Calculated properties

| formula | space group | case | method | Seebeck coefficient without doping at 300 K [μV/K] |
|---|---|---|---|---|
| CdZnSnSb2Te | P3m1 | temperature: 300 | a constant relaxation time in r²SCAN | -34 |